## La-Pd-Ga compound LaPd2Ga (space group Pnma), (001) face
DFT (r2SCAN) results
surface energy: 1.15 J/m2

## Li2CaSiO4 (space group I-42m), (100) face
DFT (r2SCAN) results
surface energy: 1.18 J/m2

## Cs5P2I2 (space group Cmce), (100) surface
r2SCAN+rVV10 results
surface energy: 0.19 J/m2

## Hf2CoAl3 (space group P63/mmc), (20-21) surface
DFT (r2SCAN) results
surface energy: 1.94 J/m2

## Ca-Hf-Ir compound CaHf2Ir3 (space group P4/mmm), (001) face
DFT (r2SCAN) results
surface energy: 1.14 J/m2

## silver copper gallium oxide (AgCuGa2O4) (space group P-6m2), (11-20) face
r2SCAN+rVV10 results
surface energy: 1.37 J/m2

## lithium palladium germanide (LiPd6Ge) (space group Fm-3m), (110) face
DFT (r2SCAN) results
surface energy: 1.45 J/m2

## Ta-Pd compound TaPd2 (space group Immm), (015) face
DFT (r2SCAN) results
surface energy: 2.32 J/m2

## Y-Pb compound Y5Pb4 (space group Cmce), (100) face
DFT (r2SCAN) results
surface energy: 0.95 J/m2

## MgSiAsP (space group I212121), (110) surface
r2SCAN+rVV10 results
surface energy: 0.94 J/m2

## half-Heusler LiMgSb, (110) face
r2SCAN+rVV10 results
surface energy: 0.66 J/m2

## full-Heusler Co2FeGe, (331) face
DFT (r2SCAN) results
surface energy: 2.23 J/m2

## AcNbO4 (space group I41/a), (001) surface
DFT (r2SCAN) results
surface energy: 0.75 J/m2

## stannite Cu2ZnSiS4 (space group I-42m), (102) surface
DFT (r2SCAN) results
surface energy: 0.60 J/m2

## CuZn3InS5 (space group C2221), (011) surface
DFT (r2SCAN) results
surface energy: 0.54 J/m2

## lithium tantalum niobium oxide (Li4Ta3NbO12) (space group R3), (10-17) face
DFT (r2SCAN) results
surface energy: 1.32 J/m2

## zinc manganese titanium oxide (ZnMnTi2O6) (space group R3), (10-17) face
r2SCAN+U results
surface energy: 0.95 J/m2

## yttrium silicide (Y2Si) (space group Cmcm), (021) face, another cut
DFT (r2SCAN) results
surface energy: 1.09 J/m2

## manganese iron silicide (MnFe3Si4) (space group R3), (02-21) face
DFT (r2SCAN) results
surface energy: 2.05 J/m2

## Zr3ON (space group C2/m), (001) surface
DFT (r2SCAN) results
surface energy: 1.91 J/m2

## mercury zinc nickel telluride (Hg8Zn3NiTe12) (space group P1), (011) face
r2SCAN+rVV10 results
surface energy: 0.31 J/m2

## ScB3O6 (space group Ibam), (031) surface
DFT (r2SCAN) results
surface energy: 0.75 J/m2

## titanium nickel germanide (Ti4Ni4Ge7) (space group I4/mmm), (310) face, no spin
DFT (r2SCAN) results
surface energy: 1.60 J/m2

## Nb-Zn-Ga compound NbZn2Ga (space group P4/mmm), (111) face
r2SCAN+rVV10 results
surface energy: 1.99 J/m2

## Cu8As (space group Cmcm), (001) surface
DFT (r2SCAN) results
surface energy: 1.19 J/m2

## zinc hafnium nitride (ZnHfN2) (space group Pna21), (110) face
r2SCAN+rVV10 results
surface energy: 1.89 J/m2

## 2H-VSe2, (0001) face
r2SCAN+rVV10 results
surface energy: 0.18 J/m2

## Ta-Mn-Ru compound Ta2Mn3Ru (space group P63/mmc), (0001) face
DFT (r2SCAN) results
surface energy: 2.83 J/m2

## Ti-Ni-Cu compound TiNi2Cu (space group Pmmn), (001) face, no spin
DFT (r2SCAN) results
surface energy: 2.13 J/m2

## lanthanum magnesium oxide (La3MgO) (space group Pm-3m), (111) face
r2SCAN+rVV10 results
surface energy: 1.10 J/m2

## ZnSiBiSb (space group R3m), (11-23) face
DFT (PBEsol) results
remark: perhaps lowered by a distortion
surface energy: 0.32 J/m2

## Rh2Si (space group I4/mcm), (110) surface
DFT (r2SCAN) results
surface energy: 2.13 J/m2